Crystal & Symmetry & System & Theory & Remark & Result \\
\hline
Au$_{2}$BaP$_{4}$ & Fddd, #70 & (100) facet, 8.2-Å-thick slab & DFT (PBEsol) & - & specific surface energy 0.99 J m-2 \\
CuYSi & P6$_{3}$/mmc, #194 & - & r2SCAN-L & - & electronic density of states near the Fermi level (within about 0.4 eV) 0.438 states/eV per atom \\
Al$_{2}$In$_{3}$N$_{2}$P$_{3}$ & R3m, #160 & (11$\bar{2}$0) facet, 7.6-Å-thick slab & HSE06 hybrid DFT & doubtful: the run may have ended in a false, metastable or unconverged electronic or spin state & VBM depth below vacuum 5.80 eV \\
Au$_{3}$V & P6$_{3}$/mmc, #194 & (0001) facet, 4.6-Å-thick slab & PBEsol+SOC & not the ground state & electronic density of states near the Fermi level (within about 0.2 eV) 1.269 states/eV per atom; maximum local spin moment 2.367 Bohr magnetons; highest atom-resolved orbital moment m$_{L}$ in absolute value 0.129 Bohr magnetons \\
Al$_{2}$In$_{3}$N$_{3}$P$_{2}$ & Cm, #8 & - & HSE06 hybrid DFT & - & theoretical maximum gap around the Fermi energy 0.464 eV; theoretical energy gap between occupied and unoccupied states 0.464 eV \\
kullerudite (nickel diselenide) & - & (100) facet, 12.1-Å-thick slab & DFT (PBEsol) & - & work function 5.06 eV \\
SrIn2SnO6 & R3 & Sb substituting for Sn, 1 in 4 & r2SCAN meta-GGA & - & lattice constant a 5.636 angstrom; lattice constant c 14.95 angstrom; average distance from the dopant site to its 6 nearest neighbors 2.039 angstrom; volumetric strain based on volume per atom 0.924 % \\
PbPd$_{6}$ScGe & P$\bar{6}$, #174 & - & HSE06 hybrid DFT & - & ΔE$_{f}$ -0.68 eV atom⁻¹ \\
silver aluminum sulfide & P3m1, #156 & $\mathrm{Sb_{Al}}$ defect, substitution level 1/9 & MACE-MPA-0 (machine-learned potential) & - & ΔE$_{sub}$ 2.45 eV \\
SnTe2 & Pa-3 & - & r2SCAN meta-GGA & doubtful: the average over energy may be far from the value at the Fermi level itself, and can even change the other way & electronic density of states near the Fermi level (within about 0.4 eV) 0.445 states/eV per atom \\
NbS$_{2}$Br$_{2}$ & - & $\mathrm{I_{Br}}$ defect in a sheet, substitution level 1/12 & r2SCAN meta-GGA & - & conduction band minimum below the vacuum level 4.00 eV \\
ordered W$_{0.5}$Mo$_{0.5}$Pt & P4/mmm, #123 & - & SOGGA & - & electronic density of states near the Fermi level (within about 0.4 eV) 0.793 states/eV per atom \\
ZrCo$_{2}$Si$_{2}$ & I4/mmm, #139 & - & r2SCAN meta-GGA & - & lattice constant a 3.719 angstrom; lattice constant c 9.604 angstrom \\
Cd4ZnSTe4 & R3m & (11-20) surface, 6.6 Å film & HSE06 hybrid DFT & - & mean distance to the closest neighbouring atom 2.652 angstrom; film thickness (nucleus to nucleus) 5.089 angstrom; closest atom–atom distance 2.471 angstrom \\
wolframite-type scandium tantalate & - & - & DFT-LDA & doubtful: it includes the strain energy of another functional's geometry & ΔE$_{f}$ -3.68 eV atom⁻¹ \\
Al$_{3}$NiCo$_{4}$ & R3m, #160 & (11$\bar{2}$0) facet, 6.5-Å-thick slab & PET-OMat-S (machine-learned potential) & - & specific surface energy 1.69 J m-2 \\